Simulation summary

aminated m-HfO2(001) (3.8 μ-NH2 and 3.8 μ-OH per nm²), reaction O-H* + Hf(NMe2)4 → O-Hf(NMe2)3* + HNMe2 (Hf(NMe2)4 = tetrakis(dimethylamido)hafnium), 1.06 nm² surface unit cell, gas-phase pressure of 10 Pa by transition-state theory on r2SCAN+rVV10 (remark: this method missed its lab check on sticking probabilities; a lower path may exist; crowded by its periodic images; the slab has a lower form) -> Arrhenius activation energy of the surface reaction starting from the adsorbed state at 250 °C 0.19 eV, log10 of the attempt frequency for reaction from the adsorbed state in s⁻¹ at 250 °C 14.0, base-10 logarithm of the unimolecular rate constant from the adsorbed state in s⁻¹ at 250 °C 12.2, log10 of the backward rate constant (s⁻¹) at 250 °C 12.0, decadic logarithm of the reaction probability per incident molecule at 250 °C 0.0
methyl-functionalized amorphous SiO2 (model of SiOCH) with 2.8 Si-CH3/nm² and 1.4 OH/nm², reaction C4H7O2* + H2 → nPrCOOH + H* at a full inhibitor layer of butanoic acid (bound by nPrCOOH + OH* → C4H7O2* + H2O; 0.7 per nm²), 1.45 nm² surface unit cell, gas-phase pressure of 10 Pa by transition-state theory on ωB97M-V//r2SCAN+rVV10 (remark: r2SCAN+rVV10 missed its lab check on layers' densities and losses; one patch of a glass that a learned potential made; the slab may have a lower form) -> Arrhenius activation energy of the surface reaction starting from the adsorbed state at 250 °C 1.71 eV, base-10 logarithm of the unimolecular rate constant from the adsorbed state in s⁻¹ at 250 °C -7.0, log10 of the backward rate constant (s⁻¹) at 250 °C 3.0, Arrhenius activation energy of the gaseous product's desorption step, 250 °C 0.56 eV, log10 of the rate coefficient for desorption of the gaseous product in s⁻¹ at 250 °C 11.3, decadic logarithm of the reaction probability per incident molecule at 250 °C -19.0
β-phase Si3N4 (0001) facet with areal densities [Cl] = 6.0 nm⁻² and [NH] = 6.0 nm⁻², reaction Cl* + RuO4 → RuO4Cl* (bound by one of its O in the place of that Cl), 1.50 nm² surface unit cell, gas-phase pressure of 10 Pa by transition-state theory on r2SCAN+rVV10 (remark: this method missed its lab check on sticking probabilities; a lower path may exist) -> Arrhenius activation energy of the surface reaction starting from the adsorbed state at 250 °C 1.76 eV, log10 of the attempt frequency for reaction from the adsorbed state in s⁻¹ at 250 °C 11.4, base-10 logarithm of the unimolecular rate constant from the adsorbed state in s⁻¹ at 250 °C -5.5, log10 of the backward rate constant (s⁻¹) at 250 °C -0.9, log10 of the gross forward rate per site in s⁻¹ at 250 °C, not corrected for the reverse reaction -14.6
pristine (100) surface of TiN, reaction Mo(CO)6 → Mo(CO)5* + CO*, 1.16 nm² surface unit cell, gas-phase pressure of 10 Pa by transition-state theory on rev-vdW-DF2//r2SCAN+rVV10 (remark: this method missed its lab check on sticking probabilities; a higher saddle may lie on the way; an unconfirmed saddle) -> Arrhenius activation energy of the surface reaction starting from the adsorbed state at 250 °C 0.52 eV, base-10 logarithm of the unimolecular rate constant from the adsorbed state in s⁻¹ at 250 °C 8.7, log10 of the backward rate constant (s⁻¹) at 250 °C 2.0, log10 of the gross forward rate per site in s⁻¹ at 250 °C, not corrected for the reverse reaction 3.4
bare W-terminated WC(0001), reaction Hf(NMe2)4 → C8H23HfN4* + H* (by C-H scission; Hf(NMe2)4 = tetrakis(dimethylamido)hafnium) at a full inhibitor layer of aniline (bound by aniline → C6H6N* + ½ H2; 3.4 per nm²), less one molecule per cell,, 0.88 nm² surface unit cell, gas-phase pressure of 10 Pa by transition-state theory on rev-vdW-DF2//r2SCAN+rVV10 (remark: not checked against measurements; crowded by its periodic images; the layer has a lower form; with estimated vibrations) -> Arrhenius activation energy of the surface reaction starting from the adsorbed state at 250 °C 0.24 eV, base-10 logarithm of the unimolecular rate constant from the adsorbed state in s⁻¹ at 250 °C 6.0
hydroxylated monoclinic ZrO2 (-111) surface with a bridging OH density of 4.5 nm⁻², reaction Ru(acac)2(CO)2 → Ru(acac)(CO)2* + acac* (Ru(acac)2(CO)2 = bis(acetylacetonato)dicarbonylruthenium), 1.33 nm² surface unit cell, gas-phase pressure of 10 Pa by transition-state theory on ωB97M-V//r2SCAN+rVV10 (remark: r2SCAN+rVV10 missed its lab check on sticking probabilities; a higher saddle may lie on the way; crowded by its periodic images; includes a rearrangement of the surface; the adsorbed molecule has a nearly broken bond) -> Arrhenius activation energy of the surface reaction starting from the adsorbed state at 250 °C 1.35 eV, base-10 logarithm of the unimolecular rate constant from the adsorbed state in s⁻¹ at 250 °C 1.0, log10 of the gross forward rate per site in s⁻¹ at 250 °C, not corrected for the reverse reaction 1.0
bare W(110), reaction MoF6 → MoF5* + F* at a full inhibitor layer of aniline (bound by aniline → C6H6N* + ½ H2; 2.7 per nm²), 1.48 nm² cell, gas at 10 Pa by transition-state theory on rev-vdW-DF2//r2SCAN+rVV10 (remark: not checked against measurements; from a constrained structure, not a true saddle; with estimated vibrations) -> Arrhenius activation energy of the surface reaction starting from the adsorbed state at 400 °C 0.38 eV, base-10 logarithm of the unimolecular rate constant from the adsorbed state in s⁻¹ at 400 °C 10.4, log10 of the backward rate constant (s⁻¹) at 400 °C 9.4, log10 of the gross forward rate per site in s⁻¹ at 400 °C, not corrected for the reverse reaction 4.1
Ru(0001) surface covered by a quarter monolayer of oxygen on hcp sites in a (2×2) pattern, reaction HfCp(NMe2)3 → C11H22HfN3* + H* (by C-H scission, on the surface's metal atoms; HfCp(NMe2)3 = (cyclopentadienyl)tris(dimethylamido)hafnium), 1.01 nm² surface unit cell, gas-phase pressure of 10 Pa by transition-state theory on rev-vdW-DF2//r2SCAN+rVV10 (remark: this method missed its lab check on sticking probabilities; crowded by its periodic images; the adsorbed molecule has a nearly broken bond; with estimated vibrations) -> Arrhenius activation energy of the surface reaction starting from the adsorbed state at 250 °C 0.25 eV, base-10 logarithm of the unimolecular rate constant from the adsorbed state in s⁻¹ at 250 °C 12.3
amorphous TiO2 with 4.1 OH per nm², reaction O-H* + TiCl4 → O-TiCl3* + HCl at a full inhibitor layer of acetylacetone (enol) (bound by Hacac + OH* → C5H7O2* + H2O; 2.0 per nm²), less one molecule per cell,, 1.46 nm² cell, gas at 10 Pa by transition-state theory on HSE06-D3(BJ)//r2SCAN+rVV10 (remark: not checked against measurements; one patch of a glass that a learned potential made; with estimated vibrations) -> Arrhenius activation energy of the surface reaction starting from the adsorbed state at 250 °C 0.58 eV, base-10 logarithm of the unimolecular rate constant from the adsorbed state in s⁻¹ at 250 °C 7.5, log10 of the backward rate constant (s⁻¹) at 250 °C 8.4, Arrhenius activation energy of the gaseous product's desorption step, 250 °C 0.32 eV, log10 of the rate coefficient for desorption of the gaseous product in s⁻¹ at 250 °C 12.2, decadic logarithm of the reaction probability per incident molecule at 250 °C 0.0
disordered RuO2 layer on Ru(0001), with 3.8 OH per nm² (a model of ruthenium's native oxide), reaction [C4H9S]* + MoCl5 → Cl* + [C4H9S]MoCl4 at a full inhibitor layer of butanethiol (bound by BuSH + OH* → C4H9S* + H2O; 3.8 per nm²), 1.57 nm² cell, gas at 10 Pa by transition-state theory on optB88-vdW//r2SCAN+rVV10 (remark: not checked against measurements; an unconfirmed saddle; its electronic state is in doubt; one patch of a glass that a learned potential made; the adsorbed precursor is ionized, so this holds only at about one per cell; with estimated vibrations) -> Arrhenius activation energy of the surface reaction starting from the adsorbed state at 400 °C 0.23 eV, base-10 logarithm of the unimolecular rate constant from the adsorbed state in s⁻¹ at 400 °C 9.4
native oxide of tungsten, modeled as amorphous WO3 with 4.1 OH per nm², reaction Ru(chd)(CO)3 → Ru(chd)(CO)2* + CO (Ru(chd)(CO)3 = tricarbonyl(1,3-cyclohexadiene)ruthenium), 1.46 nm² surface unit cell, gas-phase pressure of 10 Pa by transition-state theory on rev-vdW-DF2//r2SCAN+rVV10 (remark: this method missed its lab check on sticking probabilities; a lower path may exist; one patch of a glass that a learned potential made) -> Arrhenius activation energy of the surface reaction starting from the adsorbed state at 250 °C 1.66 eV, base-10 logarithm of the unimolecular rate constant from the adsorbed state in s⁻¹ at 250 °C -1.8, log10 of the backward rate constant (s⁻¹) at 250 °C 7.6, decadic logarithm of the reaction probability per incident molecule at 250 °C -14.7
bare Co(0001), reaction Ru(cymene)(chd) → Ru(cymene)* + chd* (Ru(cymene)(chd) = (1,3-cyclohexadiene)(p-cymene)ruthenium), 1.47 nm² cell, gas at 10 Pa by transition-state theory on optB88-vdW//r2SCAN+rVV10 (remark: r2SCAN+rVV10 missed its lab check on sticking probabilities; a lower, reacted state exists) -> Arrhenius activation energy of the surface reaction starting from the adsorbed state at 250 °C 0.86 eV, base-10 logarithm of the unimolecular rate constant from the adsorbed state in s⁻¹ at 250 °C 5.5, log10 of the backward rate constant (s⁻¹) at 250 °C -9.9, decadic logarithm of the reaction probability per incident molecule at 250 °C -1.5
bare Cu(111), reaction [C8H17O3P]H* + HfCp(NMe2)3 → [C8H17O3P]Hf(C5H5)(NMe2)2* + HNMe2 (HfCp(NMe2)3 = (cyclopentadienyl)tris(dimethylamido)hafnium) at a full inhibitor layer of octylphosphonic acid (bound by OctPO3H2 → PC8H18O3* + ½ H2; 5.4 per nm²), less one molecule per cell,, 1.48 nm² cell, gas at 10 Pa by transition-state theory on rev-vdW-DF2//r2SCAN+rVV10 (remark: not checked against measurements; a structure isn't fully relaxed; from a constrained structure, not a true saddle; the reference layer relaxed to a lower form; the top may be a constrained point on the way into the layer; with estimated vibrations) -> Arrhenius activation energy of the surface reaction starting from the adsorbed state at 250 °C 4.26 eV, base-10 logarithm of the unimolecular rate constant from the adsorbed state in s⁻¹ at 250 °C -28.3, decadic logarithm of the reaction probability per incident molecule at 250 °C -43.3
clean C54-TiSi2(001), reaction Hf(MeCp)2Me2 → Hf(MeCp)2Me* + Me* (Hf(MeCp)2Me2 = dimethylbis(methylcyclopentadienyl)hafnium), 1.57 nm² surface unit cell, gas-phase pressure of 10 Pa by transition-state theory on rev-vdW-DF2//r2SCAN+rVV10 (remark: this method missed its lab check on sticking probabilities; includes a rearrangement of the surface; its electronic state is in doubt; the saddle may be that of another motion; the slab has a lower form) -> Arrhenius activation energy of the surface reaction starting from the adsorbed state at 250 °C 0.33 eV, base-10 logarithm of the unimolecular rate constant from the adsorbed state in s⁻¹ at 250 °C 7.9, log10 of the gross forward rate per site in s⁻¹ at 250 °C, not corrected for the reverse reaction 4.1
bare cubic TaN(100), distorted, reaction butanal → C4H7O* + H* (by C-H scission, on the surface's metal atoms), 1.54 nm² cell, gas at 10 Pa by transition-state theory on optB88-vdW//r2SCAN+rVV10 (remark: r2SCAN+rVV10 missed its lab check on sticking probabilities; a bond of the adsorbed molecule is much longer than in the gas; a lower path may exist; a structure isn't fully relaxed; its electronic state is in doubt; the ideal slab's distortion is peculiar to this cell; with estimated vibrations) -> Arrhenius activation energy of the surface reaction starting from the adsorbed state at 250 °C 1.18 eV, base-10 logarithm of the unimolecular rate constant from the adsorbed state in s⁻¹ at 250 °C 3.0
Mo(110) surface covered by half a monolayer of oxygen on triply coordinated sites in a (2×1) pattern, reaction MoO2Cl2 → MoO2Cl* + Cl* at a full inhibitor layer of (dimethylamino)trimethylsilane (bound by SiMe3(NMe2) → SiC3H9* + C2H6N*; 1.1 per nm²), less one molecule per cell,, 1.82 nm² surface unit cell, gas-phase pressure of 10 Pa by transition-state theory on rev-vdW-DF2//r2SCAN+rVV10 (remark: not checked against measurements; an unconfirmed saddle; with estimated vibrations) -> Arrhenius activation energy of the surface reaction starting from the adsorbed state at 400 °C 0.43 eV, base-10 logarithm of the unimolecular rate constant from the adsorbed state in s⁻¹ at 400 °C 10.0, log10 of the backward rate constant (s⁻¹) at 400 °C 11.3, log10 of the gross forward rate per site in s⁻¹ at 400 °C, not corrected for the reverse reaction 4.2
bare Pt(111), reaction HfCl4 → HfCl3* + Cl* at a full inhibitor layer of pyridine (bound by pyridine → C5H4N* + ½ H2; 4.2 per nm²), 1.67 nm² cell, gas at 10 Pa by transition-state theory on optB88-vdW//r2SCAN+rVV10 (remark: not checked against measurements; the inhibitors move aside, over an unknown barrier; with estimated vibrations) -> Arrhenius activation energy of the surface reaction starting from the adsorbed state at 250 °C 1.88 eV, base-10 logarithm of the unimolecular rate constant from the adsorbed state in s⁻¹ at 250 °C -5.0, log10 of the backward rate constant (s⁻¹) at 250 °C 12.2, log10 of the gross forward rate per site in s⁻¹ at 250 °C, not corrected for the reverse reaction -12.8
wurtzite CoO(0001) with 5.7 bridging OH per nm² (a model of cobalt's native oxide), carrying the product of Ru(dmbd)(CO)3 → Ru(dmbd)(CO)2* + CO, reaction Ru(dmbd)(CO)2* + H2 → Ru(dmbd)(CO)2(H2) (which leaves the surface), 1.40 nm² surface unit cell, gas-phase pressure of 10 Pa by transition-state theory on optB88-vdW//r2SCAN+rVV10 (remark: not checked against measurements; this method nearly closes the oxide's gap) -> Arrhenius activation energy of the surface reaction starting from the adsorbed state at 250 °C 1.07 eV, base-10 logarithm of the unimolecular rate constant from the adsorbed state in s⁻¹ at 250 °C 1.2, decadic logarithm of the reaction probability per incident molecule at 250 °C -11.9
NH2/H-terminated Si(100)-(2×1) (one of each per dimer, all NH2 on the same side of the dimer row), reaction N-H* + MoCl5 → N-MoCl4* + HCl, 1.18 nm² surface unit cell, gas-phase pressure of 10 Pa by transition-state theory on HSE06-D3(BJ)//r2SCAN+rVV10 (remark: r2SCAN+rVV10 missed its lab check on sticking probabilities; a higher saddle may lie on the way; includes a rearrangement of the surface; the adsorbed molecule has a nearly broken bond; the saddle covers only part of the step; the saddle may be that of another motion) -> Arrhenius activation energy of the surface reaction starting from the adsorbed state at 250 °C 1.58 eV, base-10 logarithm of the unimolecular rate constant from the adsorbed state in s⁻¹ at 250 °C -3.6
hydroxylated hexagonal La2O3(0001) slab with a surface OH concentration of 10.0 nm⁻², reaction [C6H5N]H* + Hf(NMe2)4 → [C6H5N]Hf(NMe2)3* + HNMe2 (Hf(NMe2)4 = tetrakis(dimethylamido)hafnium) at a full inhibitor layer of aniline (bound by aniline + OH* → C6H6N* + H2O; 3.3 per nm²), less one molecule per cell,, 1.20 nm² surface unit cell, gas-phase pressure of 10 Pa by transition-state theory on optB88-vdW//r2SCAN+rVV10 (remark: not checked against measurements; the slab has a lower form; the surface has many forms, and lower ones may exist; with estimated vibrations) -> Arrhenius activation energy of the surface reaction starting from the adsorbed state at 250 °C 1.16 eV, base-10 logarithm of the unimolecular rate constant from the adsorbed state in s⁻¹ at 250 °C -0.5, decadic logarithm of the reaction probability per incident molecule at 250 °C -9.7
Si0.5Ge0.5(100) whose mixed Si-Ge dimers bear OH on Si and H on Ge, on alternating sides of the row, reaction O-H* + Ru(tmm)(CO)3 → O-Ru(CO)3(tmm·H)* (Ru(tmm)(CO)3 = tricarbonyl(trimethylenemethane)ruthenium) at a full inhibitor layer of (dimethylamino)trimethylsilane (bound by SiMe3(NMe2) + H* → SiC3H9* + C2H7N; 3.3 per nm²), less one molecule per cell,, 1.22 nm² surface unit cell, gas-phase pressure of 10 Pa by transition-state theory on r2SCAN+rVV10 (remark: not checked against measurements; one random arrangement of the alloy; with estimated vibrations) -> Arrhenius activation energy of the surface reaction starting from the adsorbed state at 250 °C 1.43 eV, log10 of the attempt frequency for reaction from the adsorbed state in s⁻¹ at 250 °C 12.0, base-10 logarithm of the unimolecular rate constant from the adsorbed state in s⁻¹ at 250 °C -1.7, log10 of the backward rate constant (s⁻¹) at 250 °C 3.7, log10 of the gross forward rate per site in s⁻¹ at 250 °C, not corrected for the reverse reaction -10.7
amorphous MoO3 with 4.1 OH per nm² (a model of molybdenum's native oxide), carrying the product of Mo(MeCp)(CO)2(NO) → Mo(MeCp)(CO)(NO)* + CO, reaction Mo(MeCp)(CO)(NO)* + H2 → MoH(MeCp)(CO)(NO)* + H* (with that H on an atom that held the fragment, with further changes of bonds), 1.46 nm² surface unit cell, gas-phase pressure of 10 Pa by transition-state theory on optB88-vdW//r2SCAN+rVV10 (remark: not checked against measurements; a spin crossing wasn't calculated; one patch of a glass that a learned potential made; the precursor's own reaction is doubtful) -> Arrhenius activation energy of the surface reaction starting from the adsorbed state at 250 °C 1.04 eV, base-10 logarithm of the unimolecular rate constant from the adsorbed state in s⁻¹ at 250 °C 0.9, log10 of the gross forward rate per site in s⁻¹ at 250 °C, not corrected for the reverse reaction -6.9